Crystal, Symmetry, Method, Result
V2GaC, R-3m, PBEsol, intraband plasma frequency ωp (E ∥ c) 4.178 eV; (ρλ)_avg over directions 11.83 10⁻¹⁶ Ω m²; ρ0λ within the basal plane 12.11 10⁻¹⁶ Ω m²; (ρλ)_c 11.31 10⁻¹⁶ Ω m²; ΔE relative to R3m 60.05 meV atom⁻¹; Hill-averaged Poisson ratio 0.271
VAu, "P4/nmm, No. 129", PBEsol, intraband plasma frequency ωp (E ∥ c) 3.281 eV; (ρλ)_avg over directions 9.274 10⁻¹⁶ Ω m²; ρ0λ within the basal plane 7.745 10⁻¹⁶ Ω m²; (ρλ)_c 15.32 10⁻¹⁶ Ω m²; Hill-averaged Poisson ratio 0.399
Ag2CuRu, P4mm, PBEsol, intraband plasma frequency ωp (E ∥ c) 4.189 eV; (ρλ)_avg over directions 7.179 10⁻¹⁶ Ω m²; ρ0λ within the basal plane 5.690 10⁻¹⁶ Ω m²; (ρλ)_c 15.06 10⁻¹⁶ Ω m²; Hill-averaged Poisson ratio 0.366; longitudinal sound speed in the polycrystalline material 4.636 km s⁻¹
WMoPt2, I4/mmm, PBEsol, intraband plasma frequency ωp (E ∥ c) 5.364 eV; (ρλ)_avg over directions 10.37 10⁻¹⁶ Ω m²; ρ0λ within the basal plane 11.04 10⁻¹⁶ Ω m²; (ρλ)_c 9.242 10⁻¹⁶ Ω m²; ΔE relative to Pmm2 63.76 meV atom⁻¹; Hill-averaged Poisson ratio 0.280